Relaxed structures from a DFT study of B on Si's site next to interstitial Cr in Si (Fd-3m)

They can include metastable forms, forms that only their symmetry keeps from distorting, and reference structures, such as a clean host or a free molecule. Many lattices were held, and may come from another functional. Learned potentials proposed many of the starting structures, and made any amorphous part.

A supercell with the defect (1 B, 1 Cr and 215 Si atoms, net moment 5 μB), relaxed in r2SCAN:
217
Lattice="16.3327 0 0 0 0 16.3327 0 -16.3327 0" pbc="T T T"
Si 0.678 -15.655 0.681
Si 6.121 -15.653 0.675
Si 11.576 -15.654 0.678
Si 3.407 -12.929 0.686
Si 8.849 -12.932 0.68
Si 14.293 -12.937 0.679
Si 0.681 -10.204 0.686
Si 6.125 -10.207 0.681
Si 11.571 -10.209 0.68
Si 3.4 -7.484 0.684
Si 8.845 -7.486 0.682
Si 14.293 -7.482 0.673
Si 0.68 -4.762 0.678
Si 6.122 -4.762 0.685
Si 11.567 -4.768 0.686
Si 3.401 -2.04 0.68
Si 8.841 -2.043 0.686
Si 14.294 -2.04 0.678
Si 4.766 -14.293 2.044
Si 10.212 -14.293 2.04
Si 15.653 -14.294 2.043
Si 2.04 -11.569 2.044
Si 7.487 -11.569 2.04
Si 12.932 -11.573 2.04
Si 4.762 -8.846 2.042
Si 10.209 -8.847 2.04
Si 15.651 -8.84 2.048
Si 2.038 -6.121 2.045
Si 7.484 -6.124 2.043
Si 12.933 -6.128 2.042
Si 4.759 -3.4 2.046
Si 10.206 -3.402 2.044
Si 15.654 -3.401 2.041
Si 2.04 -0.682 2.043
Si 7.478 -0.68 2.049
Si 12.932 -0.682 2.042
Si 3.401 -15.653 3.405
Si 8.852 -15.654 3.407
Si 14.292 -15.656 3.406
Si 0.68 -12.933 3.406
Si 6.125 -12.929 3.403
Si 11.57 -12.933 3.405
Si 3.4 -10.205 3.405
Si 8.845 -10.207 3.402
Si 14.293 -10.216 3.407
Si 0.675 -7.472 3.416
Si 6.121 -7.484 3.405
Si 11.568 -7.486 3.402
Si 3.395 -4.759 3.41
Si 8.842 -4.763 3.405
Si 14.291 -4.763 3.403
Si 0.677 -2.04 3.407
Si 6.11 -2.038 3.417
Si 11.57 -2.043 3.405
Si 2.042 -14.293 4.765
Si 7.484 -14.293 4.762
Si 12.932 -14.294 4.766
Si 4.763 -11.567 4.763
Si 10.207 -11.568 4.762
Si 15.652 -11.581 4.776
Si 2.038 -8.843 4.766
Si 7.484 -8.845 4.764
Si 12.933 -8.846 4.76
Si 4.759 -6.122 4.766
Si 10.206 -6.125 4.764
Si 15.652 -6.102 4.785
Si 2.035 -3.398 4.775
Si 7.481 -3.4 4.767
Si 12.932 -3.404 4.763
Si 4.741 -0.682 4.787
Si 10.218 -0.681 4.774
Si 15.652 -0.68 4.772
Si 0.686 -15.653 6.131
Si 6.123 -15.653 6.127
Si 11.59 -15.657 6.143
Si 14.295 -12.954 6.143
Si 3.405 -12.931 6.123
Si 8.841 -12.928 6.121
Si 0.681 -10.21 6.127
Si 6.121 -10.205 6.127
Si 11.567 -10.203 6.12
Si 3.395 -7.479 6.13
Si 8.842 -7.484 6.126
Si 14.291 -7.486 6.125
Si 6.115 -4.758 6.13
Si 11.57 -4.766 6.123
Si 8.847 -2.042 6.127
Si 14.289 -2.048 6.13
Si 0.668 -4.727 6.162
Si 3.364 -2.033 6.161
Si 4.764 -14.292 7.486
Si 10.2 -14.298 7.474
Si 15.655 -14.322 7.513
Si 2.045 -11.57 7.484
Si 7.482 -11.568 7.487
Si 12.939 -11.56 7.472
Si 4.759 -8.842 7.488
Si 10.207 -8.843 7.486
Si 15.654 -8.846 7.486
Si 2.035 -6.112 7.49
Si 7.481 -6.12 7.487
Si 12.932 -6.125 7.484
Si 4.75 -3.397 7.491
Si 10.21 -3.404 7.484
Si 15.656 -3.344 7.543
Si 1.985 -0.687 7.543
Si 7.485 -0.682 7.488
Si 12.961 -0.683 7.513
Si 3.397 -15.652 8.842
Si 8.849 -15.655 8.85
Si 0.688 -12.939 8.842
Si 6.123 -12.932 8.849
Si 11.547 -12.906 8.808
Si 3.402 -10.21 8.848
Si 8.841 -10.203 8.846
Si 14.294 -10.21 8.848
Si 0.678 -7.481 8.848
Si 11.57 -7.484 8.846
Si 8.847 -4.762 8.847
Si 14.29 -4.76 8.84
Si 6.119 -2.04 8.849
Si 11.578 -2.048 8.841
Si 14.432 -15.794 8.907
Si 6.109 -7.471 8.85
Si 3.364 -4.727 8.856
Si 0.522 -1.884 9.005
Si 12.921 -14.279 10.111
Si 2.016 -14.321 10.207
Si 7.486 -14.294 10.208
Si 4.754 -11.58 10.21
Si 10.204 -11.565 10.212
Si 15.661 -11.579 10.2
Si 2.041 -8.845 10.206
Si 7.478 -8.838 10.207
Si 12.933 -8.846 10.206
Si 4.741 -6.101 10.206
Si 10.219 -6.113 10.207
Si 15.652 -6.117 10.207
Si 7.486 -3.4 10.206
Si 12.963 -3.375 10.203
Si 1.985 -3.345 10.203
Si 4.756 -0.679 10.209
Si 10.22 -0.687 10.201
B 15.663 -0.686 10.197
Si 0.621 -15.794 11.428
Si 14.435 -1.981 11.426
Cr 14.371 -15.729 11.49
Si 6.122 -15.655 11.568
Si 11.585 -15.66 11.562
Si 3.385 -12.952 11.567
Si 8.851 -12.938 11.569
Si 14.3 -12.943 11.562
Si 0.68 -10.208 11.566
Si 6.123 -10.214 11.568
Si 11.576 -10.212 11.567
Si 3.403 -7.485 11.569
Si 8.853 -7.482 11.567
Si 14.293 -7.484 11.566
Si 0.688 -4.76 11.569
Si 6.124 -4.762 11.568
Si 11.592 -4.746 11.563
Si 3.398 -2.048 11.57
Si 8.848 -2.039 11.566
Si 4.763 -14.292 12.929
Si 10.224 -14.296 12.926
Si 15.75 -14.279 12.94
Si 2.055 -11.559 12.922
Si 7.49 -11.572 12.929
Si 12.936 -11.582 12.925
Si 4.768 -8.845 12.928
Si 10.212 -8.848 12.928
Si 15.654 -8.845 12.927
Si 2.044 -6.124 12.928
Si 7.485 -6.127 12.928
Si 12.933 -6.122 12.926
Si 4.765 -3.403 12.928
Si 10.201 -3.414 12.921
Si 15.658 -3.375 12.897
Si 12.922 -0.777 12.94
Si 2.015 -0.682 12.899
Si 7.486 -0.681 12.928
Si 3.384 -15.654 14.269
Si 8.85 -15.653 14.285
Si 14.3 -15.66 14.278
Si 0.719 -12.906 14.314
Si 6.125 -12.931 14.29
Si 11.572 -12.932 14.29
Si 3.407 -10.202 14.293
Si 8.849 -10.209 14.29
Si 14.293 -10.21 14.285
Si 0.68 -7.483 14.289
Si 6.125 -7.486 14.292
Si 11.571 -7.484 14.289
Si 3.405 -4.765 14.291
Si 8.841 -4.767 14.293
Si 14.295 -4.745 14.267
Si 11.546 -2.08 14.315
Si 0.688 -2.048 14.282
Si 6.122 -2.041 14.291
Si 7.489 -14.292 15.649
Si 12.936 -14.296 15.639
Si 12.932 -8.848 15.648
Si 15.652 -6.112 15.639
Si 4.752 -0.677 15.641
Si 15.661 -0.687 15.641
Si 2.053 -14.298 15.661
Si 4.766 -11.568 15.652
Si 10.21 -11.569 15.651
Si 15.648 -11.565 15.656
Si 2.04 -8.843 15.652
Si 7.487 -8.847 15.651
Si 4.763 -6.124 15.654
Si 10.207 -6.126 15.652
Si 2.044 -3.403 15.65
Si 7.482 -3.401 15.653
Si 12.938 -3.416 15.659
Si 10.204 -0.676 15.656

A supercell with the defect (1 B, 1 Cr and 63 Si atoms, net moment 5 μB), relaxed in r2SCAN:
65
Lattice="10.8884 0 0 0 0 10.8885 0 -10.8885 0" pbc="T T T"
Si 6.069 -10.347 0.55
Si 3.547 -1.982 0.536
Cr 3.485 -10.283 0.6
Si 0.695 -10.219 0.672
Si 3.414 -7.498 0.67
Si 8.845 -7.51 0.678
Si 0.705 -4.756 0.674
Si 6.135 -4.766 0.678
Si 8.847 -2.049 0.681
Si 10.226 -8.854 2.036
Si 2.052 -6.139 2.032
Si 7.504 -6.123 2.031
Si 4.775 -3.379 2.007
Si 10.208 -3.417 2.033
Si 7.466 -0.685 2.014
Si 4.862 -8.829 2.055
Si 2.032 -0.778 2.052
Si 3.412 -10.219 3.39
Si 8.837 -10.209 3.384
Si 0.685 -7.489 3.401
Si 6.161 -7.453 3.434
Si 3.409 -4.756 3.377
Si 8.848 -4.767 3.408
Si 0.648 -2.076 3.436
Si 6.131 -2.049 3.398
Si 2.048 -8.854 4.749
Si 7.496 -8.854 4.768
Si 4.758 -6.102 4.781
Si 10.212 -6.128 4.761
Si 2.051 -3.417 4.764
Si 7.484 -3.404 4.769
Si 4.773 -0.687 4.758
Si 10.187 -0.674 4.784
Si 0.699 -10.211 6.135
Si 6.129 -10.214 6.129
Si 3.407 -7.511 6.13
Si 8.846 -7.483 6.126
Si 0.675 -4.766 6.124
Si 3.403 -2.049 6.125
Si 6.116 -4.732 6.16
Si 8.814 -2.041 6.157
Si 4.766 -8.875 7.507
Si 10.203 -8.854 7.476
Si 2.053 -6.123 7.468
Si 7.484 -6.118 7.486
Si 10.203 -3.402 7.487
Si 4.77 -3.345 7.539
Si 2.069 -0.686 7.507
Si 7.434 -0.695 7.538
Si 8.843 -10.214 8.843
Si 0.651 -7.454 8.811
Si 6.131 -7.497 8.843
Si 3.405 -4.766 8.838
Si 0.685 -2.049 8.842
Si 3.534 -10.347 8.903
Si 8.811 -4.732 8.852
Si 5.966 -1.888 9.006
Si 2.03 -8.829 10.111
Si 7.467 -8.875 10.209
Si 4.775 -6.129 10.197
Si 10.19 -6.102 10.211
Si 2.076 -3.38 10.197
Si 7.433 -3.345 10.2
B 4.782 -0.676 10.19
Si 10.214 -0.687 10.2

A supercell with the defect (1 B, 1 Cr and 63 Si atoms, net moment 5 μB), relaxed in HSE06:
65
Lattice="10.8884 0 0 0 0 10.8885 0 -10.8885 0" pbc="T T T"
Si 6.073 -10.346 0.547
Si 3.549 -1.987 0.535
Cr 3.479 -10.282 0.605
Si 0.689 -10.221 0.674
Si 3.413 -7.492 0.67
Si 8.845 -7.509 0.678
Si 0.705 -4.756 0.675
Si 6.135 -4.766 0.678
Si 8.847 -2.05 0.68
Si 10.224 -8.853 2.037
Si 2.05 -6.136 2.033
Si 7.504 -6.123 2.03
Si 4.775 -3.381 2.007
Si 10.207 -3.418 2.032
Si 7.468 -0.685 2.013
Si 4.865 -8.827 2.056
Si 2.027 -0.785 2.057
Si 3.41 -10.221 3.395
Si 8.837 -10.209 3.384
Si 0.685 -7.489 3.4
Si 6.162 -7.451 3.436
Si 3.408 -4.755 3.378
Si 8.847 -4.768 3.408
Si 0.642 -2.081 3.44
Si 6.131 -2.049 3.397
Si 2.047 -8.854 4.75
Si 7.497 -8.854 4.769
Si 4.758 -6.102 4.782
Si 10.212 -6.128 4.76
Si 2.051 -3.417 4.765
Si 7.485 -3.403 4.768
Si 4.774 -0.688 4.759
Si 10.186 -0.674 4.785
Si 0.699 -10.212 6.136
Si 6.13 -10.215 6.129
Si 3.407 -7.51 6.13
Si 8.846 -7.484 6.125
Si 0.675 -4.767 6.125
Si 3.403 -2.049 6.125
Si 6.117 -4.732 6.16
Si 8.814 -2.041 6.157
Si 4.768 -8.874 7.505
Si 10.203 -8.854 7.475
Si 2.054 -6.122 7.468
Si 7.484 -6.118 7.486
Si 10.204 -3.402 7.486
Si 4.771 -3.345 7.538
Si 2.07 -0.687 7.505
Si 7.434 -0.696 7.538
Si 8.842 -10.214 8.842
Si 0.648 -7.452 8.809
Si 6.131 -7.496 8.843
Si 3.405 -4.765 8.837
Si 0.686 -2.049 8.842
Si 3.537 -10.347 8.899
Si 8.812 -4.732 8.852
Si 5.966 -1.89 9.005
Si 2.028 -8.826 10.107
Si 7.469 -8.873 10.206
Si 4.776 -6.125 10.196
Si 10.19 -6.101 10.211
Si 2.076 -3.381 10.197
Si 7.433 -3.345 10.2
B 4.785 -0.677 10.187
Si 10.213 -0.687 10.199

A supercell with the defect (1 B, 1 Cr and 63 Si atoms, net moment 5 μB), relaxed in PBEsol:
65
Lattice="10.8884 0 0 0 0 10.8885 0 -10.8885 0" pbc="T T T"
Si 6.054 -10.357 0.545
Si 3.559 -1.963 0.525
Cr 3.484 -10.271 0.599
Si 0.713 -10.221 0.669
Si 3.416 -7.52 0.667
Si 8.847 -7.516 0.678
Si 0.713 -4.758 0.674
Si 6.134 -4.766 0.678
Si 8.846 -2.048 0.68
Si 10.235 -8.858 2.033
Si 4.871 -8.837 2.05
Si 2.056 -6.153 2.027
Si 7.507 -6.124 2.028
Si 4.774 -3.373 2.002
Si 10.211 -3.418 2.031
Si 2.042 -0.784 2.041
Si 7.46 -0.684 2.012
Si 3.415 -10.221 3.372
Si 8.836 -10.207 3.379
Si 0.684 -7.489 3.401
Si 6.16 -7.449 3.434
Si 3.409 -4.757 3.37
Si 8.848 -4.767 3.409
Si 0.647 -2.072 3.436
Si 6.131 -2.051 3.4
Si 2.052 -8.859 4.74
Si 7.494 -8.855 4.768
Si 4.755 -6.098 4.783
Si 10.211 -6.128 4.761
Si 2.052 -3.418 4.76
Si 7.484 -3.405 4.77
Si 4.771 -0.685 4.754
Si 10.184 -0.67 4.786
Si 0.704 -10.21 6.136
Si 6.128 -10.216 6.131
Si 3.407 -7.517 6.128
Si 8.845 -7.483 6.126
Si 0.674 -4.766 6.124
Si 3.403 -2.048 6.125
Si 6.115 -4.728 6.166
Si 8.811 -2.043 6.161
Si 4.762 -8.88 7.515
Si 10.204 -8.855 7.477
Si 2.056 -6.124 7.465
Si 7.483 -6.12 7.487
Si 10.203 -3.404 7.487
Si 4.77 -3.336 7.547
Si 2.072 -0.686 7.513
Si 7.428 -0.699 7.545
Si 8.841 -10.214 8.846
Si 6.13 -7.498 8.844
Si 0.65 -7.45 8.811
Si 3.405 -4.766 8.839
Si 0.684 -2.05 8.842
Si 3.539 -10.359 8.918
Si 8.805 -4.728 8.853
Si 5.948 -1.869 9.023
Si 2.034 -8.838 10.1
Si 7.459 -8.879 10.213
Si 4.772 -6.134 10.2
Si 10.188 -6.098 10.214
Si 2.081 -3.372 10.199
Si 7.425 -3.337 10.199
B 4.768 -0.658 10.205
Si 10.218 -0.685 10.202

A supercell with the defect (1 B, 1 Cr and 63 Si atoms, net moment 5 μB), relaxed in RPBE:
65
Lattice="10.8884 0 0 0 0 10.8885 0 -10.8885 0" pbc="T T T"
Si 6.063 -10.353 0.547
Si 3.553 -1.975 0.53
Cr 3.481 -10.274 0.602
Si 0.705 -10.221 0.669
Si 3.415 -7.509 0.669
Si 8.846 -7.514 0.678
Si 0.709 -4.757 0.674
Si 6.134 -4.766 0.677
Si 8.847 -2.049 0.68
Si 10.232 -8.857 2.034
Si 2.054 -6.146 2.03
Si 7.506 -6.123 2.029
Si 4.774 -3.377 2.005
Si 10.208 -3.418 2.032
Si 7.463 -0.684 2.013
Si 4.873 -8.83 2.055
Si 2.034 -0.787 2.051
Si 3.415 -10.22 3.381
Si 8.837 -10.208 3.38
Si 0.685 -7.49 3.4
Si 6.163 -7.448 3.437
Si 3.409 -4.756 3.374
Si 8.848 -4.767 3.409
Si 0.643 -2.076 3.439
Si 6.131 -2.05 3.398
Si 2.051 -8.857 4.743
Si 7.495 -8.855 4.768
Si 4.756 -6.099 4.784
Si 10.212 -6.129 4.761
Si 2.051 -3.418 4.763
Si 7.484 -3.404 4.77
Si 4.773 -0.687 4.756
Si 10.184 -0.671 4.787
Si 0.702 -10.21 6.135
Si 6.129 -10.216 6.13
Si 3.407 -7.514 6.129
Si 8.845 -7.483 6.126
Si 0.675 -4.766 6.124
Si 3.403 -2.048 6.125
Si 6.115 -4.729 6.164
Si 8.812 -2.041 6.159
Si 4.764 -8.877 7.51
Si 10.203 -8.855 7.476
Si 2.055 -6.123 7.466
Si 7.483 -6.119 7.487
Si 10.202 -3.403 7.487
Si 4.77 -3.34 7.543
Si 2.07 -0.685 7.509
Si 7.431 -0.698 7.542
Si 8.842 -10.214 8.845
Si 6.131 -7.498 8.843
Si 0.648 -7.448 8.809
Si 3.406 -4.766 8.838
Si 0.685 -2.05 8.842
Si 3.538 -10.353 8.908
Si 8.807 -4.729 8.853
Si 5.957 -1.879 9.014
Si 2.03 -8.83 10.099
Si 7.463 -8.877 10.211
Si 4.774 -6.132 10.198
Si 10.188 -6.099 10.214
Si 2.077 -3.377 10.199
Si 7.428 -3.341 10.199
B 4.776 -0.668 10.196
Si 10.216 -0.686 10.201
